Calculated properties

At the ωB97M-V//ωB97X-D3(BJ) level, the gas-phase dissociation MoO2Cl(NMe2) → MoO2(NMe2) + Cl (remark: not checked against measurements) shows a bond strength (BDE, 0 K) of 4.25 eV.
According to B2GP-PLYP-D3(BJ)//ωB97X-D3(BJ), the gas-phase dissociation GaH2Ph → GaHPh + H (remark: not checked against measurements) has a bond strength (BDE, 0 K) of 3.39 eV.
According to CCSD(T)//ωB97X-D3(BJ), the gas-phase dissociation TiMeF2 → TiF2 + CH3 (remark: not checked against measurements) has a bond strength (BDE, 0 K) of 2.88 eV.
According to ωB97M-V//ωB97X-D3(BJ), cleavage of the TiF(NH$_2$)–F bond in gas-phase TiF$_2$(NH$_2$) (remark: not checked against measurements) has a bond strength (BDE, 0 K) of 6.46 eV.
According to B2GP-PLYP-D3(BJ)//ωB97X-D3(BJ), cleavage of the InH$_2$(CO)–H bond in gas-phase InH$_3$(CO) (remark: not checked against measurements) has a bond strength (BDE, 0 K) of 3.00 eV.
At the B2GP-PLYP-D3(BJ)//ωB97X-D3(BJ) level, Ru(C$_2$H$_4$)(CO)$_4$(g) dissociating to Ru(C$_2$H$_4$)(CO)$_3$(g) and CO(g) (remark: not checked against measurements) shows a bond strength (BDE, 0 K) of 1.47 eV.
At the B2GP-PLYP-D3(BJ)//ωB97X-D3(BJ) level, cleavage of the SiHBrI–H bond in gas-phase SiH$_2$BrI (remark: not checked against measurements) shows a bond strength (BDE, 0 K) of 3.63 eV.
According to CCSD(T)//ωB97X-D3(BJ), the gas-phase dissociation CoI(CO) → Co(CO) + I (remark: not checked against measurements) has a bond strength (BDE, 0 K) of 3.40 eV.